DFT results

With LDA, we obtain for a (100)-oriented surface of GeSi₃ (C2/m, monoclinic) (18.9 Å layer with hydrogen surface passivation) an electron affinity of 4.04 eV.
Calculations on Al₅Ga₃Te₃Se₃S₂ (Pm, monoclinic) with PET-OMAD-S+D3(BJ) (machine-learned potential) yield a bulk modulus of 36 GPa.
Calculations on the (11-20) surface of B2NP (P3m1) (4.3 Å film) with PBEsol yield an ionization energy of 5.39 eV.
With PBE+D3(BJ), we obtain for a sheet of ScVTe₁₀ (Amm2, orthorhombic) (1 monolayer) (remark: doubtful) a work function of 4.81 eV.